First-principles data

compound; system; theory; remark; log10 of the uptake rate on W(110) over that on SiO2 (150 °C); log10 of the uptake rate on W(110) over that on SiO2 (250 °C); log10 of the uptake rate on W(110) over that on SiO2 (350 °C)
bare W(110) versus amorphous SiO2 with 4.1 OH per nm²; "initial uptake of tetrakis(ethylmethylamido)hafnium after the inhibitor butanal (100 Pa; a full layer wherever it stays), precursor at 10 Pa"; transition-state theory on optB88-vdW//r2SCAN+rVV10 (no better than guessing on published processes); "r2SCAN+rVV10 missed its lab check on sticking probabilities; first steps on ideal surfaces, not a film's selectivity; one patch of a glass that a learned potential made; the slab has a lower form; this approach missed its lab check on selectivity; uptake on SiO2 may be too high; uptake on W(110) may be too high"; -24.1; -21.6; -19.9